r²SCAN+rVV10 gives InAl3PSb3 (Pmm2) a calculated smallest direct gap of 0.831 eV.